an extra Cu atom in amorphous Si2N2O, mean over cells' lowest sites by HSE06 on r²SCAN geometries (remark: not checked against measurements; a learned potential made the glass; the guest binds to a flaw of the glass in some cells; inside a band) → double donor level (2+/+) above Ev -0.12 eV
Ru(0001) B step with a triangular microfacet, Sb at every third edge position and a single Ru adatom at it by r²SCAN+rVV10 (remark: this method missed its lab check on metal adatoms; the adatom is metastable, as it's lower once it enters or rearranges the surface; the program warned about an electronic state; functionals disagree on its spin; the slab's magnetism may be an artefact; the added element's arrangement is assumed) → step-foot adsorption energy, E_ads = E(slab+atom) − E(slab) − E(atom) -5.798 eV
rutile TiO2 with 1 Ti replaced by Sn in a supercell of 8 formula units, (110) film at +2% biaxial strain, space group Cm, the ideal rutile cell's axes a ≤ b by DFT-LDA (remark: the same calculation in r2SCAN+rVV10 missed its lab check; the cell is polar, so this may be a frozen ferroelectric's response; r2SCAN+rVV10 missed a lab check of how strain shifts anatase's soft mode; undoped rutile TiO2 comes out much too soft) → a-axis soft-mode frequency 42 1/cm, soft-mode frequency (E ∥ b) 42 1/cm, frequency of the c-polarised soft phonon 42 1/cm, relative contribution of the soft mode to the lattice dielectric constant along a 0.54, fraction of the b-axis ionic permittivity due to the soft mode 0.54, relative contribution of the soft mode to the lattice dielectric constant along c 0.47
cubic yttrium sesquioxide (Ia-3), Si_{Y}, charge -1, on the Y site with 6 O at 2.25 to 2.33 Å, atom: Si with 3 O at 1.70 to 1.71 Å and 3 Y at 2.90 to 3.01 Å, part of the defect by PBEsol ΔSCF on r²SCAN geometries (remark: such values missed their lab check; the frozen core may make Si's shifts 10 to 20% too large) → Si 2p binding energy minus that of silicon substituting for yttrium in charge state +1 -1.66 eV
near-interface oxygen vacancy in a-SiO2/a-InGaZnO4, structural model 2, 5.4 Å into the amorphous SiO2 from interface 1, total charge 0, reaction: Si-Si + H2S → Si-SH + H-Si by RPBE (remark: one path at one site in one model; an end point may not be fully relaxed; more than one step, with one saddle converged; not checked against measurements) → barrier height for the reverse reaction 1.77 eV
hydroxylated (110) face of rutile SnO2 with 4.7 terminal OH and 4.7 bridging OH per nm², reaction O-GaMe2* + H2O → O-GaMe(OH)* + CH4 (co-reactant's ligand exchange; following O-H* + GaMe3 → O-GaMe2* + CH4; the grafted Ga is bonded to one O and one OH of the surface), 1.29 nm² cell by r²SCAN+rVV10 (remark: sensitive to the slab's thickness) → Ga-O bond length of the newly formed bond in the product 1.84 Å, H-O bond length of the newly formed bond in the product 1.10 Å
a single Zn adatom on Mo(110) by r²SCAN+rVV10 (remark: this method missed its lab check on metal adatoms) → energy change on adsorbing an isolated atom on the surface (negative if bound) -1.910 eV
Si–H bond scission by H3PO4(aq) in the SiH(SiH3)2–H cluster model of Si, 3 further explicit waters, etchant at 1 mol/L, direct path with no adduct by ωB97M-V/SMD//B3LYP-D4 (remark: this method missed its lab check) → reactant complex (RC) electronic energy relative to infinitely separated reactants -27.8 kJ/mol, electronic energy of the transition state relative to the separated reactants (Si-O forms, Si-H breaks and 2 H transfers) 65.3 kJ/mol, Eel(product complex) − Eel(separated reactants) -57.1 kJ/mol
amorphous InGaZnO4 of low density (4.75 g/cm³), Zn atom (bonded to 4 O; 2.85 Å from the defect) at an O vacancy (charge +2; the missing O was bonded to 2 In and 1 Ga; nearest metals In at 2.2 Å, Ga at 2.3 Å, Zn at 2.8 Å and In at 3.3 Å) by LAK on r²SCAN geometries (remark: such values missed their lab check; a learned potential made the glass; includes a lasting rearrangement of the glass) → C_Q (e²qQ/h) of ⁶⁷Zn 31.0 MHz
initially bare Al(110), after adsorbing 2.2 O per nm², 0.90 nm² cell by rev-vdW-DF2//r²SCAN+rVV10 (remark: r2SCAN+rVV10 missed its lab check on level shifts) → work function 4.18 eV, Δφ vs. the unmodified surface -0.08 eV
electron ionization of gaseous SiO(OH)2 with neutral loss of SiO(OH) to leave OH⁺ and 2 free electrons by CCSD(T)//ωB97X-D3(BJ) (remark: not checked against measurements) → thermodynamic threshold energy at 0 K 18.36 eV
Si(100)-(2×1) surface with every surface dimer terminated by one H per atom, etch step (*Si)SiCl3 → *SiCl + SiCl2(g) (SiCl2 leaving; once the site has reacted with 2 HCl), 1.18 nm² cell by transition-state theory on ωB97M-V//r²SCAN+rVV10 (remark: r2SCAN+rVV10 missed its lab check on barriers; the products lie above the transition state) → log10[k(25 °C)/s⁻¹] for crossing the barrier -13.5, log10[k(250 °C)/s⁻¹] for crossing the barrier -1.9, log10[k(600 °C)/s⁻¹] for crossing the barrier 4.3